DFT results

[rev-vdW-DF2] Nb(CH₃)Cl₂(ads) on NbSi₂(101̄2) with Si termination (remark: the surface itself rearranges): d(Nb_ads–Si_surf), shortest = 2.60 Å, shortest Nb(adsorbate)–Nb(surface) bond length = 2.95 Å, d(C_ads–Nb_surf), shortest = 2.56 Å, d(H_ads–Nb_surf), shortest = 2.26 Å, d(Cl_ads–Nb_surf), shortest = 2.56 Å, intra-adsorbate Nb–C bond length = 2.25 Å